Simulation summary

At the DFT-r2SCAN level, Sr2CaSnTe3Se [Pm] shows a ρ of 4.887 g/cm³, a nearest-neighbor distance averaged over all atoms of 3.122 Å, an a-axis lattice constant of 7.922 Å, a b lattice parameter of 4.546 Å, a cell parameter along the c axis of 7.962 Å and a lattice parameter β (conventional cell) of 109.4 °.
At the DFT-HSE06 level, ordered Cd0.4Hg0.4Zn0.2S [I-4m2] (under biaxial strain of -1.5% in the (001) plane) shows a lowest q = 0 optical phonon frequency ν_opt (minus sign if imaginary) of 28.17 cm^-1.
At the DFT-PBEsol level, YAuZnAl2 [I4mm] (lattice fixed to that of YCuZnAl2) shows a ρ_ph(300 K) in the ab plane of 12.47 μΩ-cm, a phonon-limited electrical resistivity ρ_c at 300 K of 15.79 μΩ-cm, a λ_e-ph of 0.325 and an electronic MFP λ_e (T = 300 K) of 10.02 nm.
At the optPBE-vdW level, BaLa2Cu [P4mm] shows a density of states N(E) averaged over approximately E_F ± 0.2 eV of 1.329 states/eV per atom and an avg. Fermi velocity v_F of 2.804 10⁵ m/s.
According to DFT-r2SCAN, Cs2NiF5 [P4/mmm] (-2.4% uniaxial strain along [001]) has a maximum phonon frequency at Γ (simulation cell) of 574.3 cm^-1, a maximum atom-resolved spin moment of 0.829 μB, an energy difference ΔE with respect to the unstrained lattice of 2.548 meV atom⁻¹ and a uniaxial stress σ (positive in tension) of -1.669 GPa.
According to HISS, Zr3CN2 [P-62m] has a density of states N(E) averaged over approximately E_F ± 0.2 eV of 0.297 states/eV per atom.
At the PBEsol+DMFT level, La2CoSn [R3m] (under biaxial strain of -1.6% in the (11-20) plane) shows a largest persistent d-electron local moment in the paramagnet of 0.282 μB, a maximum short-time (τ = 0) d-shell moment of 1.512 μB and a quasiparticle mass enhancement 1/Z of 1.228.
At the DFT-r2SCAN level, BeZn2STe2 [P6_3mc] (under biaxial strain of +1.5% in the (11-20) plane) (remark: without LO-TO splitting) shows a highest Γ-point phonon frequency of 563 cm^-1.